{"compound": "Mn₃AgNi", "space_group": "Cm", "method": "rev-vdW-DF2", "magnetic moment [μB per atom]": 2.18}
{"compound": "Cu₄AgCo₃", "space_group": "Cm", "system": "+3.38% shear strain between [100] and [010]", "method": "DFT (PBEsol)", "magnetic moment [μB per atom]": 0.60}
{"compound": "CoRu₃Sc₂", "space_group": "R-3m", "system": "+2% uniaxial strain along [0001]", "method": "hybrid DFT (HSE06)", "magnetic moment [μB per atom]": 0.11}
{"compound": "Fe₄C₃O", "space_group": "R-3m", "method": "hybrid DFT (HSE06)", "remark": "doubtful: the cell isn't fully relaxed", "magnetic moment [μB per atom]": 1.69}
{"compound": "CrWO3", "space_group": "R-3c", "method": "DFT (r2SCAN)", "magnetic moment [μB per atom]": 0.94}
{"compound": "Al₃AgPtCo", "space_group": "I4/mmm", "method": "DFT (PBEsol)", "magnetic moment [μB per atom]": 0.13}
{"compound": "Al₂CuO₄ spinel", "system": "+1% uniaxial strain along [111]", "method": "TM", "magnetic moment [μB per atom]": 0.14}
{"compound": "Co₂YbO₄", "space_group": "P2/m", "method": "DFT (PBEsol)", "remark": "4f moments left out", "magnetic moment [μB per atom]": 0.00}
{"compound": "BaYb2NiO5", "space_group": "Immm", "method": "DFT (r2SCAN)", "remark": "4f moments left out", "magnetic moment [μB per atom]": 0.22}
{"compound": "Al₅Co₃Mn₃Ge", "space_group": "Cmm2", "method": "DFT (r2SCAN)", "magnetic moment [μB per atom]": 0.63}
{"compound": "Ni₃CuFe", "space_group": "Imm2", "method": "HSE03", "magnetic moment [μB per atom]": 1.08}
{"compound": "Al₄Fe₂Mn", "space_group": "R-3m", "system": "at 10 GPa", "method": "DFT-LDA", "remark": "doubtful", "magnetic moment [μB per atom]": 0.00}
{"compound": "C12H12F4CuN2", "space_group": "P-1", "method": "r2SCAN+D3(BJ)", "magnetic moment [μB per atom]": 0.03}
{"compound": "MnCdNa₂Cl₆", "space_group": "R3", "method": "DD-r2SCANH", "magnetic moment [μB per atom]": 0.50}
{"compound": "AgCuNi₁₂Rh₂", "space_group": "Cmmm", "method": "DFT (PBEsol)", "magnetic moment [μB per atom]": 0.55}
{"compound": "calcite-type FeBO₃", "system": "+1% uniaxial strain along [0001]", "method": "DFT (PBEsol)", "magnetic moment [μB per atom]": 0.00}
{"compound": "MnMgSe₂", "space_group": "P4/mmm", "system": "at 2.5 GPa", "method": "DFT (PBEsol)", "remark": "not the ground state", "magnetic moment [μB per atom]": 1.14}
{"compound": "PdFeS₂", "space_group": "P-6m2", "method": "PBEsol+SOC", "magnetic moment [μB per atom]": 0.49}
{"compound": "Zn₃CoTi₈", "space_group": "P4/mmm", "system": "+4.5% shear strain between [110] and [001]", "method": "DFT (PBEsol)", "magnetic moment [μB per atom]": 0.02}
{"compound": "CrHf2NbN4", "space_group": "I-4m2", "method": "DFT (PBEsol)", "magnetic moment [μB per atom]": 0.36}
{"compound": "NiMn₄C₂As", "space_group": "P-6m2", "system": "+1.6% biaxial strain in the (11-20) plane", "method": "DFT (PBEsol)", "magnetic moment [μB per atom]": 1.05}
{"compound": "CaNiO2", "space_group": "P4/mmm", "method": "WC", "magnetic moment [μB per atom]": 0.10}
{"compound": "Nb₂FeS₆", "space_group": "Cm", "system": "Cm order with 56% unlike pairs", "method": "r2SCAN+D3(BJ)", "magnetic moment [μB per atom]": 0.06}
{"compound": "LiLa2FeO6", "space_group": "R-3", "method": "HISS", "remark": "not the ground state", "magnetic moment [μB per atom]": 0.30}
{"compound": "Pt₂ZrVS₈", "space_group": "P3m1", "method": "r2SCAN+D3(BJ)", "magnetic moment [μB per atom]": 0.09}
{"compound": "Cr₃Ti₃CN₅", "space_group": "P3m1", "method": "r2SCAN+rVV10", "magnetic moment [μB per atom]": 0.70}
{"compound": "Co₂Fe₄SiGe", "space_group": "P-4m2", "system": "+2.25% shear strain between [001] and [100]", "method": "DFT (PBEsol)", "magnetic moment [μB per atom]": 1.23}
{"compound": "L12 Pd₃Fe", "system": "spins alternating (110) planes", "measured": "Pd3Fe (Cu3Au type, Pm-3m): saturation moment per atom 1.06 μB (300 K)", "method": "DFT (PBEsol)", "magnetic moment [μB per atom]": 0.00}
{"compound": "Pd₄CoY₅", "space_group": "P4/mmm", "system": "on the lattice of Y5CoAg4", "method": "DFT (r2SCAN)", "magnetic moment [μB per atom]": 0.08}
{"compound": "Nb₂CuO₆", "space_group": "C2/m", "method": "TASK", "remark": "not the ground state", "magnetic moment [μB per atom]": 0.11}
{"compound": "Cu₂NiCo₃", "space_group": "P4mm", "method": "DFT (r2SCAN)", "magnetic moment [μB per atom]": 1.03}
{"compound": "MoCu₂I₆", "space_group": "R-3", "method": "rev-vdW-DF2", "magnetic moment [μB per atom]": 0.22}